Calculated properties

## monoclinic hafnium dioxide, interstitial tantalum, total magnetic moment 1 μB for q = +4 and 0 μB for q = +3
HSE results
remark: the spin is unsure; an unsure charge correction; the host also self-traps holes; such values missed their lab check
emission width at 0 K (hole capture at charge +3): 0.48 eV